* MgTi2CN2 (space group P6_3/mmc): DFT-r2SCAN volume 10 Å³ per atom
* Rb2In3 (space group I4/mmm): r2SCAN+rVV10 volume 37 Å³ per atom
* Ca6CBi2O (space group Fm-3m): r2SCAN+rVV10 volume 24 Å³ per atom
* Sb12B2O21 (space group P1): DFT-r2SCAN volume 17 Å³ per atom
* Hg(NH2)Br (space group Pmma): vdW-DF3-opt2 volume 16 Å³ per atom
* CeOsAsN (space group P4/nmm): DFT-r2SCAN volume 17 Å³ per atom
* CaNbO2N (calcium niobium oxynitride) (space group Cc): r2SCAN+rVV10 volume 13 Å³ per atom
* Li8Ca3MgF16 (space group I4/mmm): DFT-r2SCAN volume 10 Å³ per atom